Simulation summary

Formula	System	Method	Remark	Mean ICOHP of the intact back bonds to Ge before the modification (surface Ge bonded to 4 O of the added atoms) [eV]	Mean ICOHP of the intact back bonds to Ge after the modification (surface Ge bonded to 4 O of the added atoms) [eV]
Ge(111) whose top Ge atoms each carry one Cl, after 14.4 O per nm² have adsorbed	periodic surface cell, 1.25 nm² in area	r2SCAN+rVV10	a rebuilt layer, which a real surface needn't reach; from a provisional projection	-5.24	-5.51